DFT results

Ag6SbPS6 (R3)
functional: PBE0@PBE
calculated smallest direct gap: 3.176 eV

C2H8N6NiS2 (P21/c)
functional: DD-r2SCANH
calculated smallest direct gap: 4.989 eV

Ba2InSnP (P21/m)
functional: PBEsol0
remark: doubtful
calculated smallest direct gap: 0.942 eV

MgCd5S3Te3 (P3m1)
functional: M08-SO
calculated smallest direct gap: 2.498 eV

monoclinic CaGe2O5
functional: DFT-PBEsol
calculated smallest direct gap: 2.699 eV

IrSbSe (P21/c)
functional: HSEsol
calculated smallest direct gap: 1.386 eV

magnesium zirconium trioxide (P4mm)
functional: DFT (LDA)
calculated smallest direct gap: 2.546 eV

PbBi2Te2Se2 (P2/m), -3% uniaxial strain along [100]
functional: DFT-HSE06
calculated smallest direct gap: 0.748 eV

RbKP6 (I422)
functional: MGGAC
calculated smallest direct gap: 1.339 eV

PdO2F2 (P-1), at 0.5 GPa
functional: HSE06+D3
calculated smallest direct gap: 2.363 eV

AuAlTiSe4 (I-4), on the lattice of AgAlTiSe4
functional: DFT-PBEsol
calculated smallest direct gap: 1.096 eV

ordered Sn0.2Si0.8C (P3m1)
functional: GW (G0W0@r2SCAN)
calculated smallest direct gap: 3.328 eV